| Crystal | Space group | Functional | VB spin splitting [meV] | Spin-splitting parameter α of the valence band [eV Å] | Conduction-band spin splitting [meV] | k-linear conduction-band spin-splitting coefficient [eV Å] |
|---|---|---|---|---|---|---|
| C4H8F4O2Te | No. 15 | r2SCAN+SOC | 0.00 | 0.00 | 0.00 | 0.00 |
| Cs6ICl5 | No. 12 | r2SCAN+SOC | 0.00 | 0.00 | 0.00 | 0.00 |
| BiICl2 | No. 12 | r2SCAN+SOC | 0.00 | 0.00 | 0.00 | 0.00 |
| LuAl3C3 | No. 194 | r2SCAN+SOC | 0.00 | 0.00 | 0.00 | 0.00 |